Calculated properties

monoclinic Sc6As5Se (C2/m, No. 12) / DFT-r2SCAN / phonon-limited resistivity at 300 K along the most conductive direction (r2SCAN, with any spin-orbit correction): 15.94 μΩ·cm / density × phonon-limited electrical resistivity at 300 K: 79.0 μΩ cm g/cm³
monoclinic BaY2F8 (BYF) (C2/m, No. 12) / r²SCAN0 / static dielectric constant κ: 9.4
CdAlSbTe (Pmn21) / DFT-HSE06 / V/N: 32.0 Å³ per atom
monoclinic Pt2Se3 (C2/m, No. 12) / DFT-r2SCAN / net magnetic moment μ: 0.00 Bohr magnetons per atom
rhombohedral InGd3O6 (R-3, No. 148), temperature: 300 / Boltzmann equation in the hybrid HSE06 / mean relative phonon linewidth at 300 K (BTE, HSE06): 1.86 % / relative coherence contribution to the lattice thermal conductivity at 300 K (BTE, HSE06): 4.73 %
rhombohedral ZnAl2O4 (zinc aluminate) (R-3, No. 148) / r²SCAN0 / static dielectric constant κ: 5.8 [experimental value: ZnAl2O4 (spinel, Fd-3m): static permittivity 8.71 (ceramic, microwave frequency, spark plasma sintered)]
tetragonal Al2SiTe (I-42d, No. 122) / DFT-HSE06 / enthalpy of formation: -0.22 eV atom⁻¹
tetragonal Ga2AgAsSe2 (I-4m2, No. 119) / DFT-r2SCAN / V/N: 24.2 Å³ per atom
ZrGeSb (P4/nmm) / DFT-PBEsol / V/N: 20.6 Å³ per atom
orthorhombic Nb2ZrH6 (Immm, No. 71) / r²SCAN+rVV10 / net magnetic moment μ: 0.00 Bohr magnetons per atom
orthorhombic AsHS2 (120) surface (Pna21, No. 33) / DFT-r2SCAN / specific surface energy: 0.09 J/m^2
monoclinic SrCs2P2O7 (C2/c, No. 15) / the Bethe-Salpeter equation for an X-ray absorption spectrum (on r²SCAN's bands) / Bethe–Salpeter P 1s photoabsorption cross section at the lowest-energy peak: 0.68 Mb